Computed values

Calculations on the In_{Nb} defect in niobium with DFT-PBEsol (remark: this method missed its lab check) yield a relaxation volume ΔV_rel of 2.9 Å³.
Calculations on C on O's site next to C on O's site in monoclinic HfO2 (space group P21/c) (in its lowest form at each charge) with DD-r²SCAN (remark: not checked against measurements) yield a relaxation volume for q = +2, EF at the VBM of 2.5 Å³, a relaxation volume for q = +2, EF at the CBM of 5.0 Å³, a slope of defect formation energy vs. (001) biaxial tensile strain, charge state +2, Fermi level at VBM of -84 meV/% and a strain derivative of the defect formation energy under uniaxial tension along [100], charge state +2, Fermi level at the VBM of -4 meV/%.
Calculations on the Al vacancy at the antiphase boundary on (110) in AlIr (space group Pm-3m) (with a shift of 1/2[1-11], after sliding sideways from the ideal structure) with DFT-r2SCAN yield a relaxation volume Ω_rel in the bulk-like region distant from the fault of -7.2 Å³.
Calculations on Mn on Cu's site in CuAl2 (space group I4/mcm) with DFT-r2SCAN (remark: it's magnetic in only some functionals) yield an Ω_rel (supercell size: 192 sites) of 2.9 Å³, a shortest defect–Cu distance of 2.42 Å, a Bader charge of the Mn defect atom of -1.84 e and a m_loc(Mn defect), sign relative to the total moment of the cell of 2.72 μ_B.
With DD-r²SCAN, we obtain for the Ni_{Si} defect in silicon (in its lowest form at each charge) (remark: the spin is unsure) a relaxation volume for q = -2, EF at the VBM of -6.2 Å³, a relaxation volume for q = -2, EF at the CBM of -0.8 Å³, a min. slope of formation energy vs. (001) biaxial tensile strain across orientational variants of the defect, q = -2, EF = VBM of 11 meV/%, a biaxial strain coefficient of the defect formation energy ((001) plane, tensile positive), highest value over all orientations, charge state -2, Fermi energy at the valence-band edge of 68 meV/%, a rate of change of the formation energy with uniaxial-stress tensile strain along [110], q = -2, Fermi energy at the valence band edge, lowest value over orientations of -38 meV/% and a strain coefficient of the formation energy (tension positive) for uniaxial loading along [110] with free lateral relaxation, most positive over orientations, charge -2, Fermi level at EV of 48 meV/%.
Calculations on the Zn_{Si} defect in low quartz (silica) (in its lowest form at each charge) with HSEsol (remark: not checked against measurements) yield a relaxation volume for q = -1, EF at the VBM of 11.2 Å³ and a relaxation volume for q = -1, EF at the CBM of -5.5 Å³.
Calculations on the P_{Ni} defect in dinickel silicide (space group Pnma) (the 4c Ni site whose nearest neighbor is Si at 2.32 Å) with DFT-r2SCAN yield an Ω_rel (supercell size: 192 sites) of 4.0 Å³, a shortest defect–Ni distance of 2.21 Å, a Δr(P), displacement of the defect atom from the site centre of 0.35 Å and a Bader charge of the P defect atom of -0.57 e.
With DFT-HSE06, we obtain for N on O's site next to a vacancy of O in rutile SnO2 (space group P42/mnm) (in its lowest form at each charge) (remark: not checked against measurements) a relaxation volume for q = +2, EF at the VBM of 4.0 Å³ and a relaxation volume for q = +2, EF at the CBM of 21.6 Å³.
With DFT-r2SCAN, we obtain for the P_{O} defect in β-gallium oxide (in its lowest form at each charge) (remark: not checked against measurements) a relaxation volume for q = -1, EF at the VBM of 15.3 Å³, a relaxation volume for q = -1, EF at the CBM of 8.1 Å³, a slope of defect formation energy vs. (001) biaxial tensile strain, charge state -1, Fermi level at VBM of -122 meV/% and a strain derivative of the defect formation energy under uniaxial tension along [100], charge state -1, Fermi level at the VBM of 2 meV/%.
With DFT-HSE06, we obtain for the Ge_{i} defect in baddeleyite (zirconia) (in the lowest form on its migration path) (remark: a rival form or path lies close; not checked against measurements) a relaxation volume for q = +4, EF at the VBM of 13.0 Å³ and a relaxation volume for q = +4, EF at the CBM of 10.7 Å³.
Calculations on the Ag_{Si} defect in zinc-blende SiGe (an ordered alloy, in its lowest form at each charge) with DD-r²SCAN (remark: the spin is unsure; not checked against measurements) yield a relaxation volume ΔV_rel of the 0 charge state of 7.1 Å³, a formation energy sensitivity to equibiaxial tensile strain in the (001) plane for the defect with charge 0, ∂E_form/∂ε of -50 meV/% and a strain derivative of the defect formation energy under uniaxial tension along [110], charge state 0 of -24 meV/%.
With DFT-HSE06, we obtain for O_{i}-B_{Si} in β-silicon nitride (in its lowest form at each charge) (remark: not checked against measurements) a relaxation volume for q = -1, EF at the VBM of -4.9 Å³, a relaxation volume for q = -1, EF at the CBM of -7.2 Å³, a slope of defect formation energy vs. (001) biaxial tensile strain, charge state -1, Fermi level at VBM of 152 meV/%, a rate of change of the formation energy with uniaxial-stress tensile strain along [100], q = -1, Fermi energy at the valence band edge, lowest value over orientations of -8 meV/% and a strain coefficient of the formation energy (tension positive) for uniaxial loading along [100] with free lateral relaxation, most positive over orientations, charge -1, Fermi level at EV of 86 meV/%.
With DFT-HSE06, we obtain for the V_{B} defect in zinc-blende boron nitride (in its lowest form at each charge) (remark: not checked against measurements) a relaxation volume ΔV_rel of the 0 charge state of 1.3 Å³, a formation energy sensitivity to equibiaxial tensile strain in the (001) plane for the defect with charge 0, ∂E_form/∂ε of -53 meV/% and a strain derivative of the defect formation energy under uniaxial tension along [110], charge state 0 of -27 meV/%.
Calculations on N on O's site next to a vacancy of In in bixbyite In2O3 (space group Ia-3) (in its lowest form at each charge) with DFT-r2SCAN (remark: not checked against measurements) yield a relaxation volume ΔV_rel of the 0 charge state of 2.2 Å³.
Calculations on the Fe_{Ti} defect in anatase titanium dioxide (space group I4_1/amd) (in its lowest form at each charge) with DD-r²SCAN (remark: not checked against measurements) yield a relaxation volume for q = -1, EF at the VBM of 1.6 Å³ and a relaxation volume for q = -1, EF at the CBM of 1.8 Å³.
With DFT-PBEsol, we obtain for the Mg_{Pt} defect in platinum (remark: this method missed its lab check) a relaxation volume ΔV_rel of -0.3 Å³, a dE_f/dε for biaxial strain in the (111) plane, tension positive of 4 meV/% and a formation energy change per unit tensile strain under [100] uniaxial stress of 1 meV/%.
Calculations on the V_{Ta} defect in tantalum disilicide (space group P6_222) with DFT-r2SCAN yield an Ω_rel (supercell size: 162 sites) of -4.4 Å³.
Calculations on V_{O}-Ga_{Hf} in HZO (space group Pc) (an ordered alloy, in its lowest form at each charge) with DFT-HSE06 (remark: not checked against measurements) yield a relaxation volume for q = +1, EF at the VBM of -3.1 Å³, a relaxation volume for q = +1, EF at the CBM of -1.4 Å³, a slope of defect formation energy vs. (001) biaxial tensile strain, charge state +1, Fermi level at VBM of 91 meV/% and a strain derivative of the defect formation energy under uniaxial tension along [100], charge state +1, Fermi level at the VBM of 18 meV/%.
Calculations on the O_{i} defect in gold (in the lowest form on its migration path) with RPBE (remark: the same calculation in PBEsol missed its lab check) yield a relaxation volume ΔV_rel of 15.9 Å³.
With DFT-HSE06, we obtain for a vacancy of Hf next to a vacancy of O in HfSiO4 (space group I41/amd) (in its lowest form at each charge) (remark: not checked against measurements) a relaxation volume for q = -3, EF at the VBM of 9.0 Å³ and a relaxation volume for q = -3, EF at the CBM of -2.9 Å³.
With DFT-r2SCAN, we obtain for the Mo_{Ga} defect in gallium nitride (in its lowest form at each charge) (remark: not checked against measurements) a relaxation volume for q = +3, EF at the VBM of 8.6 Å³, a relaxation volume for q = +3, EF at the CBM of 25.7 Å³, a slope of defect formation energy vs. (001) biaxial tensile strain, charge state +3, Fermi level at VBM of -273 meV/% and a strain derivative of the defect formation energy under uniaxial tension along [100], charge state +3, Fermi level at the VBM of -92 meV/%.
Calculations on the Na_{i} defect in indium phosphide (in the lowest form on its migration path) with DFT-r2SCAN (remark: this method missed its lab check) yield a relaxation volume for q = +1, EF at the VBM of 17.0 Å³ and a relaxation volume for q = +1, EF at the CBM of 30.7 Å³.
With DFT-HSE06, we obtain for the Ge_{i} defect in magnesium oxide (in the lowest form on its migration path) (remark: not checked against measurements) a relaxation volume for q = +2, EF at the VBM of 30.3 Å³ and a relaxation volume for q = +2, EF at the CBM of 51.0 Å³.
With DFT-r2SCAN, we obtain for the O_{i} defect in nickel monoaluminide (space group Pm-3m) (another low site, O next to 2 Al and 4 Ni, 1.43 Å from the nearest ideal Al site) (remark: rough, from a coarse k-mesh) a relaxation volume ΔV_rel of 11.0 Å³.
With RPBE, we obtain for the Cr_{Zr} defect in rock-salt zirconium nitride (space group Fm-3m) (remark: not checked against measurements) a relaxation volume ΔV_rel of -5.0 Å³, an on-site magnetic moment of the solute of 2.4 μ_B, a difference in total spin moment between the defective and perfect supercells, M(defect) − M(perfect) of 2.2 μ_B, a dE_f/dε for biaxial strain in the (001) plane, tension positive of 116 meV/% and a formation energy change per unit tensile strain under [100] uniaxial stress of 48 meV/%.
With DFT-r2SCAN, we obtain for antisite–interstitial pair (Hf_Si + Si_i) in dihafnium silicide (space group I4/mcm) (lowest such form found) an Ω_rel (supercell size: 96 sites) of 30.5 Å³.
Calculations on Sc on Ta's site in Ta (space group Im-3m) with RPBE (remark: the same calculation in PBEsol missed its lab check) yield a relaxation volume ΔV_rel of 3.8 Å³, a dE_f/dε for biaxial strain in the (110) plane, tension positive of -44 meV/% and a formation energy change per unit tensile strain under [100] uniaxial stress of -11 meV/%.
Calculations on interstitial O in CuAu-I ordered InGaAs2 (space group P-4m2) (an ordered alloy, in the lowest form on its migration path) with DFT-PBEsol (remark: a rival form or path lies close; not checked against measurements) yield a relaxation volume ΔV_rel of the 0 charge state of 13.1 Å³.
With HSEsol, we obtain for the Li_{Al} defect in alpha-alumina (in its lowest form at each charge) (remark: not checked against measurements) a relaxation volume ΔV_rel of the 0 charge state of 3.5 Å³, a formation energy sensitivity to equibiaxial tensile strain in the (001) plane for the defect with charge 0, ∂E_form/∂ε of -149 meV/%, a strain derivative of the defect formation energy for uniaxial stress along [100] (tensile strain positive), charge state 0, minimum over defect orientations of -85 meV/% and a strain derivative of the defect formation energy for uniaxial stress along [100] (tensile strain positive), charge state 0, maximum over defect orientations of -14 meV/%.
Calculations on the bound O–vacancy pair, with the vacancy on the Al site, in niobium trialuminide (space group I4/mmm) (the lowest of the inequivalent Al sites, O next to 4 Al and 1 Nb) with DFT-r2SCAN (remark: rough, from a coarse k-mesh) yield a relaxation volume ΔV_rel of 3.2 Å³.
With DFT-HSE06, we obtain for the O_{i} defect in 3C-silicon carbide (in the lowest form on its migration path) (remark: depends on the cell's size; not checked against measurements) a relaxation volume ΔV_rel of the 0 charge state of 10.1 Å³.
Calculations on the F_{i} defect in purple plague (space group Fm-3m) (most stable site, F next to 2 Al) with DFT-r2SCAN (remark: rough, from a coarse k-mesh) yield a relaxation volume ΔV_rel of 14.0 Å³.